First-principles data

HfPdIn2 (P4/mmm)
functional: DFT (r2SCAN)
D(EF) with spin-orbit interaction: 0.33 per eV per atom

Sc3PuS4 (#166)
functional: DFT (r2SCAN)
D(EF) with spin-orbit interaction: 0.70 per eV per atom